formula; symmetry; case; method; remark; hole mass (harmonic mean over directions) [m_e]
ZrGeSiO6; P2, #3; P = 5 GPa; PBEsol; doubtful; 2.644
ordered ZnGa0.5Al1.5O4; Cm, #8; +1% [010] uniaxial strain; LDA; doubtful; 1.470